With PBEsol, we obtain for a sheet of MoTe2 (ε_biax = -0.5% in plane) an E(ε) − E(0) of 0.768 meV per atom and an average in-plane stress (tensile positive) of -0.573 N/m.
Calculations on a sheet of InS (ε_biax = +1.5% in plane) with PET-OMat-S (machine-learned potential) yield an E(ε) − E(0) of 3.386 meV per atom and an average in-plane stress (tensile positive) of 1.053 N/m.